Calculated properties

pristine ruthenium (0001) substrate, surface Ru atom (bonded to 9 Ru, and to Ru of the adsorbate; level with the adsorbate-free surface's top heavy atom; one of 3 alike) beside intact adsorbed (benzene)(1,3-cyclohexadiene)ruthenium, 0.99 nm⁻² coverage / r2SCAN ΔSCF on r2SCAN+rVV10 geometries (remark: its lab check passed, but had no case like this; partly dissociated, with a bond stretched by over 18%) / Ru 3d5/2 binding energy (referenced to the Fermi level, calibrated to one measured line) 279.75 eV / Ru 3d5/2 binding energy shift relative to the substrate peak -0.24 eV / Ru 3d5/2 core-level shift excluding final-state screening, relative to the same line of the substrate -0.18 eV / Ru 3d5/2 final-state shift vs. the substrate line -0.06 eV